When Hf0.5Zr0.5O2 with the monoclinic P21/c structure, Y acceptors on 6.25% of the cation sublattice, O-site vacancies (1.56%) providing charge compensation (clamped to the polar phase's (001) plane at 0% biaxial strain, in its own lowest orientation, one quasi-random Hf15Zr15Y2O63 cell) is calculated with r2SCAN+rVV10, the unit-cell volume per cation site is 34.83 Å^3 and the mean of the two in-plane normal stresses (positive in tension) is -1.2 GPa. When 1L-Ga2Se3 (α-In2Se3 type) (at +2% biaxial strain, uniform polarization reversal at fixed lattice, at the transition state) is calculated with r2SCAN+rVV10 (remark: not checked against measurements), the closest Ga–Se contact around 4-coordinate Ga is 2.32 angstrom, the longest Ga–Se contact around Ga in 4-fold coordination is 2.49 angstrom, the closest Ga–Se contact around 6-coordinate Ga is 2.43 angstrom and the longest Ga–Se contact around Ga in 6-fold coordination is 3.11 angstrom. When Cu2As (P4/nmm) (r2SCAN structure) is calculated with PBEsol, the ρλ along the a axis at constant λ is 9.36 ×10⁻¹⁶ Ω m², the resistivity–mean free path product for transport along c, constant-λ approximation is 12.5 ×10⁻¹⁶ Ω m² and the resistivity-mean free path product ρλ in the constant-λ approximation (from the orientationally averaged conductivity) is 10.2 ×10⁻¹⁶ Ω m². We ran r2SCAN ΔSCF on r2SCAN+rVV10 geometries on a C atom (in CH3Al; bonded to 3 H and Al) of reacted AlHMe2 (split into CH3Al (on Ir and O), H (on Ir) and CH3 (on O)) on Ir(111), with a quarter layer of O in fcc hollows (2×2) (coverage 0.98 per nm²) (remark: not checked against measurements; other products may be lower) and found that its core-level C 1s binding-energy shift (relative to C bonded to 3 H and Al in gaseous AlHMe2, after adding the adsorbate-free surface's work function) is -0.94 eV, its initial-state part of the C 1s shift (relative to C bonded to 3 H and Al in gaseous AlHMe2, after adding the adsorbate-free surface's work function) is 0.93 eV and its final-state (screening) part of the C 1s shift (relative to C bonded to 3 H and Al in gaseous AlHMe2, after adding the adsorbate-free surface's work function) is -1.87 eV. We ran scalar-relativistic ωB97M-V on an isolated pair of neutral Ne and S atoms (lowest electronic state found, head-on collision, by centre-of-mass energy) (remark: not checked against measurements) and found that its r_min at 1000 eV is 0.3582 angstrom and its r_min at 3000 eV is 0.2201 angstrom. We ran r2SCAN on an O atom (bonded to 3 In and 1 Zn; 3.50 Å from the defect) at interstitial H (charge -1; as H on metal; nearest metals In at 1.8 Å, In at 2.6 Å, In at 2.7 Å, In at 3.0 Å and In at 3.1 Å) in amorphous oxide of In and Zn in the atomic ratio 5:1 (remark: not checked against measurements; a learned potential made the glass; usually not the lowest form at this charge; without the cell's charged background, about 0.2 eV higher per unit of positive charge; with the core hole its sign may differ) and found that its ΔEB(O 1s, initial state) with respect to the pristine-film O average is -0.11 eV and its O 1s binding energy shift without final-state effects, relative to the same atom in the absence of the defect is -0.01 eV. When the vapor-phase conversion of RhCl(PF3) into RhH(NH2)Cl(PF3) via NH3 oxidative addition is calculated with PBE0-D3(BJ)//ωB97X-D3(BJ) (remark: the same calculation in ωB97M-V missed its lab check on transition metals' reaction enthalpies; a species has a lower, rearranged form), the molar reaction enthalpy ΔrH at T = 298 K is -33.0 kJ/mol. We ran harmonic transition-state theory on r2SCAN+rVV10//rev-vdW-DF2 on the MoO(CH3)Cl2* + H* → MoOCl2* + CH4* step on the (110) surface of Mo (remark: the same calculation in rev-vdW-DF2 missed its lab check on barriers; a lower path, on which other bonds change too, may exist; the barrier may be far too high, as the path may not begin at the reactant's lowest pose; further bonds break past the saddle) and found that its log10 of the backward rate constant in site⁻¹ s⁻¹ at 300 °C and unit coverages is 0.2. When the aqueous cleavage of the Si-O bond of Si(OH)3-OSiH3 (a cluster model of SiO2) by H2PO4⁻ (3 further explicit waters, etchant at 1 mol/L, associative path) is calculated with B3LYP-D4/C-PCM (remark: this method missed its lab check), the Gibbs free energy rise ΔG (25 °C, between the two barrier-defining points of ωB97M-V) is 63.3 kJ/mol. We ran r2SCAN ΔSCF on HSE06 geometries on a Si atom (bonded to 1 F at 1.58 Å and 3 C at 1.83 to 1.87 Å; bonded to the added F; 0.7 Å into the 4H-SiC from the interface) at a Si dangling bond (backed by three C) with added F (charge +1; spin moment 1 μB; at the interface) in a stack of SiO2 on 4H-SiC(11-20) (remark: atoms' shifts narrowly missed their lab check; one small model of the interface; the mean of any spin-split line; includes a wider rearrangement of the stack; the frozen core made Si's shifts 12% too large in test molecules) and found that its ΔBE(Si 2p) vs. the interior average of defect-free 4H-SiC is 1.14 eV. When a Ti atom (in C6H18N3Ti; bonded to 3 N, and to 2 O of the surface) of the adsorbed product of the step Ti(NMe2)4 → Ti(NMe2)3* + NMe2* on Ru(0001) surface with a 1/4 ML p(2×2) oxygen adlayer in hcp hollow sites (coverage 0.99 per nm²) is calculated with PBEsol ΔSCF on r2SCAN+rVV10 geometries (remark: its lab check passed, but had no case like this; its calibration, in a metal, may not carry over; the product may have lower forms; less sure for a transition metal in a compound), the Ti 2p3/2 XPS peak position on a Fermi-referenced binding-energy scale calibrated with one measured line is 455.19 eV. When a single gas-phase pair of neutral Mn and Cs atoms (lowest electronic state found, relative to the separate atoms) is calculated with scalar-relativistic MP2 (remark: not checked against measurements), the potential energy of interaction with the atoms 0.4 Å apart is 4049.8 eV, the potential energy of interaction with the atoms 0.45 Å apart is 2906.4 eV, the potential energy of interaction with the atoms 0.5 Å apart is 2084.8 eV, the potential energy of interaction with the atoms 0.6 Å apart is 1125.1 eV, the potential energy of interaction with the atoms 0.7 Å apart is 660.0 eV and the potential energy of interaction with the atoms 0.8 Å apart is 412.4 eV. When SiF3–CH3 + H3O⁺(aq) (Si–C acid hydrolysis, low-k OSG cluster model) (4 further explicit waters, etchant at 1 mol/L, associative path) is calculated with PBE0-D3(BJ)/SMD//B3LYP-D4 (remark: this method missed its lab check; the change with temperature is unreliable; probably too high, as the hydronium must stay beside the bond), the base-10 logarithm of the per-bond Eyring rate in s⁻¹ at 80 °C and an etchant concentration of 1 mol L⁻¹ is -13.2 and the base-10 logarithm of the per-bond Eyring rate in s⁻¹ at 160 °C and an etchant concentration of 1 mol L⁻¹ is -10.2. We ran ωB97M-V/SMD//B3LYP-D4 on Si-Ge bond breaking by HF2⁻(aq) in SiGe modeled as a SiH(GeH3)2-GeH3 cluster (3 further explicit waters, etchant at 1 mol/L, associative path) (remark: this method missed its lab check; no saddle was found, so a constrained structure stands in for it) and found that its ΔG‡(TS2) with respect to the separated reactants for Si–Ge bond scission at 25 °C is 88.7 kJ/mol. When the gas-phase reaction SiCl3I → SiCl2I + Cl is calculated with a collision-limit estimate on PBE0-D3(BJ) (remark: not checked against measurements), the log10 of the upper limit to the high-pressure-limit rate constant (s⁻¹) at 200 °C is -29.7, the log10 of the upper limit to the high-pressure-limit rate constant (s⁻¹) at 300 °C is -21.4 and the log10 of the upper limit to the high-pressure-limit rate constant (s⁻¹) at 400 °C is -15.6. When tetragonal (P42/nmc) HfO2 co-doped with 3.12 at.% Si and 3.12 at.% Sn (cation basis) (stress-free, one quasi-random Hf30SiSnO64 cell) is calculated with HSE06 (remark: not checked against measurements; the tetragonal cell is distorted, and is tetragonal only on average), the calculated band-gap energy (counting any defect levels) is 5.81 eV.